First-principles data

BEEF-vdW gives a neutral Ag-on-Cu antisite in AgCu2 (I4/mmm) (27-atom cell, Cu-rich) (remark: doubtful: it includes the strain energy of another functional's geometry) a formation energy of 0.17 eV.
mBEEF gives a neutral Ge vacancy (site 3 of 5) in SnGe3 (C2) (36-atom cell, Sn-rich) (remark: doubtful: it includes the strain energy of another functional's geometry) a formation energy of 2.55 eV.
PET-OMat-S (machine-learned potential) predicts that a neutral Al vacancy (VAl) (11-fold site) in ScFeAl₅ intermetallic (P4/mmm) (pure-element reservoirs, 28-atom supercell) has a formation energy of 2.40 eV.
revTPSS predicts that a neutral S vacancy (VS) (next to 2 Cd and 3 Pb) in Pb₃CdS₄ (lead cadmium sulfide) (Imm2) (pure-element reservoirs, 24-atom supercell) (remark: doubtful: it includes the strain energy of another functional's geometry) has a formation energy of 2.35 eV.